Crystal & Space group & Method & Result \\
\hline
ThCoNi4 & Cmmm & r²SCAN & D$_{calc}$ 10.51 g cm⁻³; E$_{hull}$ (compound itself excluded from the hull) 18 meV/atom; atomization energy per atom 5.17 eV/atom; N(E$_F$) 0.64 per eV per atom \\
ScZrAl$_2$ & Amm2, orthorhombic & r²SCAN & D$_{calc}$ 3.99 g cm⁻³; E$_{hull}$ (compound itself excluded from the hull) 52 meV/atom; atomization energy per atom 4.68 eV/atom; N(E$_F$) 0.71 per eV per atom \\
Li2CoW2O8 & P-1 & r2SCAN+U & D$_{calc}$ 6.95 g cm⁻³; E$_{hull}$ (compound itself excluded from the hull) -10 meV/atom \\
Cs$_2$CuHgCl$_6$ & P4$_2$/mnm, tetragonal & r2SCAN+rVV10 & D$_{calc}$ 4.42 g cm⁻³; E$_{hull}$ (compound itself excluded from the hull) -14 meV/atom; atomization energy per atom 2.93 eV/atom \\
LiBeB$_2$C$_2$ & P6$_3$/mmc, hexagonal & r²SCAN & D$_{calc}$ 2.44 g cm⁻³; atomization energy per atom 5.63 eV/atom; N(E$_F$) 0.039 per eV per atom \\
ZnMn$_4$Fe$_2$O$_7$ & P-1, triclinic & r2SCAN+U & D$_{calc}$ 5.70 g cm⁻³ \\
CaBe2Ge2-type YIr$_2$Si$_2$ & - & r2SCAN+rVV10 & D$_{calc}$ 10.68 g cm⁻³; E$_{hull}$ (compound itself excluded from the hull) 33 meV/atom; N(E$_F$) 0.42 per eV per atom \\
KMnFeAs$_2$ & I-4m2, tetragonal & r²SCAN & D$_{calc}$ 4.37 g cm⁻³; atomization energy per atom 3.41 eV/atom; N(E$_F$) 0.15 per eV per atom \\
Li$_{11}$Sr$_2$N$_5$ & Cmmm, orthorhombic & r²SCAN & D$_{calc}$ 2.25 g cm⁻³; E$_{hull}$ (compound itself excluded from the hull) 3 meV/atom; atomization energy per atom 3.00 eV/atom \\
BaAuSn$_3$ & I4mm, tetragonal & r²SCAN & D$_{calc}$ 8.02 g cm⁻³; E$_{hull}$ (compound itself excluded from the hull) -18 meV/atom; atomization energy per atom 3.61 eV/atom; N(E$_F$) 0.23 per eV per atom \\
SrZnCl$_4$ & I4$_1$/a, tetragonal & r²SCAN & D$_{calc}$ 3.21 g cm⁻³; E$_{hull}$ (compound itself excluded from the hull) -7 meV/atom; atomization energy per atom 3.53 eV/atom \\
AgVF7 & P21 & r2SCAN+U & D$_{calc}$ 3.63 g cm⁻³ \\
β-Ag$_3$VO$_4$ & - & r²SCAN & D$_{calc}$ 6.00 g cm⁻³; E$_{hull}$ (compound itself excluded from the hull) 37 meV/atom; atomization energy per atom 4.29 eV/atom \\
CaPd$_4$Cd$_3$ & I4/mmm, tetragonal & r²SCAN & D$_{calc}$ 9.42 g cm⁻³; N(E$_F$) 0.38 per eV per atom \\
Na$_2$PdTe$_2$ & C2/m, monoclinic & r2SCAN+rVV10 & D$_{calc}$ 4.94 g cm⁻³; atomization energy per atom 3.12 eV/atom \\
Sr$_2$ScO$_3$I & P4/nmm, tetragonal & r2SCAN+rVV10 & D$_{calc}$ 4.84 g cm⁻³; E$_{hull}$ (compound itself excluded from the hull) -9 meV/atom; atomization energy per atom 5.75 eV/atom \\
KCuCoSe$_2$ & I-4m2, tetragonal & r²SCAN & D$_{calc}$ 4.83 g cm⁻³; atomization energy per atom 3.56 eV/atom \\
CaAlO(BO$_3$) & Pnma, orthorhombic & r²SCAN & D$_{calc}$ 3.30 g cm⁻³; atomization energy per atom 6.45 eV/atom \\
Na$_2$RuTaO$_6$ & P2$_1$/c, monoclinic & r²SCAN & D$_{calc}$ 6.29 g cm⁻³; E$_{hull}$ (compound itself excluded from the hull) 14 meV/atom; atomization energy per atom 5.48 eV/atom \\
Li$_2$ZnCl$_4$ & I-42m, tetragonal & r2SCAN+rVV10 & D$_{calc}$ 2.35 g cm⁻³; E$_{hull}$ (compound itself excluded from the hull) 21 meV/atom; atomization energy per atom 3.26 eV/atom \\
K$_2$Ni$_2$(TeO$_3$)$_3$ & R3m, rhombohedral & r2SCAN+U & D$_{calc}$ 4.76 g cm⁻³; E$_{hull}$ (compound itself excluded from the hull) 42 meV/atom \\
LuZrRhZn & P4/nmm & r²SCAN & D$_{calc}$ 9.42 g cm⁻³; E$_{hull}$ (compound itself excluded from the hull) 69 meV/atom; atomization energy per atom 4.83 eV/atom; N(E$_F$) 0.48 per eV per atom \\
honeycomb layered Na$_3$Co$_2$SbO$_6$ & - & r²SCAN & D$_{calc}$ 5.08 g cm⁻³; E$_{hull}$ (compound itself excluded from the hull) 0 meV/atom; atomization energy per atom 4.31 eV/atom \\
Sc2Au & Pnma & r²SCAN & D$_{calc}$ 7.47 g cm⁻³; atomization energy per atom 4.54 eV/atom; N(E$_F$) 0.57 per eV per atom \\